Calculations on C54 titanium digermanide (-1% (100) biaxial strain) with r²SCAN yield a calculated band gap of 0.0 eV. In the lab, unstrained TiGe2 (Fddd) shows a band gap of 0 eV (metallic, no gap). Calculations on 4H-ZnS in P63mc (+1.6% uniaxial strain along [0001], other dimensions held) with HSE12 yield a calculated band gap of 3.7 eV. Experimentally, unstrained ZnS (4H, P63mc) has a band gap of 3.85 eV. Calculations on TaVSn₂ in I4mm (under 3 GPa pressure) with HISS yield a calculated band gap of 0.0 eV. With HSE, we obtain for Sc₃GaN₄ in Cmmm a calculated band gap of 1.6 eV. With HSE, we obtain for Rb₃NbSeTe₃ in R3m (-1.2% (0001) biaxial strain) a calculated band gap of 1.9 eV. With HSE03, we obtain for Ba₂Ir₂Zn in Immm a calculated band gap of 0.0 eV. Calculations on LaPd2Ga3 in P6/mmm (on the lattice of LaCu2Ga3) with r²SCAN yield a calculated band gap of 0.0 eV. Calculations on Ga₂NP in P4̄m2 with GW (G0W0@r2SCAN) yield a calculated band gap of 1.7 eV. Calculations on MAX-phase niobium gallium carbide (+2.4% (101̄0) biaxial strain) with DFT-LDA yield a calculated band gap of 0.0 eV. With WC, we obtain for VPd₂Zn in P4/mmm a calculated band gap of 0.0 eV. With HSE06+D3(BJ), we obtain for InGaSe₂Te in Cm (-0.75% (001) biaxial strain) (remark: doubtful: the run may have ended in a false, metastable or unconverged electronic or spin state) a calculated band gap of 0.2 eV. With AK13, we obtain for ThOsH₆ in R3̄m (under 2 GPa pressure) a calculated band gap of 2.4 eV. With GGA-PBEsol, we obtain for Fr2RbK3H6 in Cm a calculated band gap of 2.1 eV. With HSE, we obtain for Sc5Nb2O12 in C2/m (-0.5% biaxial strain in the (100) plane) a calculated band gap of 0.0 eV. Calculations on RuIrO₄ in Cmmm with mBEEF yield a calculated band gap of 0.0 eV. Calculations on In₇As₅Sb₂ in I4̄m2 with HSE yield a calculated band gap of 0.2 eV. With HSE, we obtain for LaZnGe in P4/nmm a calculated band gap of 0.0 eV. With DSH, we obtain for Ag₂In₂SeSTe₂ in P1 a calculated band gap of 1.3 eV. Calculations on K4Rb2Au4BrCl in I-4m2 with r2SCAN+D4 yield a calculated band gap of 0.7 eV. Calculations on Sr₄Sb₂O in I4mm (+2.4% (001) biaxial strain, out-of-plane dimension fixed) with r²SCAN yield a calculated band gap of 1.4 eV. Calculations on HfPb₂GeO₈ in Cmm2 (with the lattice vectors of HfSn₂GeO₈) with HSE yield a calculated band gap of 2.6 eV. Calculations on Be3ZnSe4 in P-43m with GGA-PBEsol yield a calculated band gap of 2.6 eV. Calculations on NbVN2 in Pmm2 (1 + 1 superlattice) with GGA-PBEsol yield a calculated band gap of 0.0 eV. With GW (G0W0@r2SCAN), we obtain for Li2Na2HfTe4 in C222 a calculated band gap of 4.7 eV.